Calculated properties

With r2SCAN+rVV10, we obtain for a substitutional cadmium impurity at the indium site (Cd(In)) in orthorhombic In₂MnTeO₈ in Cmmm (1 out of 4) a net μ_spin per cell of 5 Bohr magnetons and a maximum local spin moment of 2.614 Bohr magnetons.